{"formula": "MnNi₂Ge₃", "sg": "Cmmm", "xc": "r2SCAN meta-GGA", "formation enthalpy [eV atom⁻¹]": -0.1}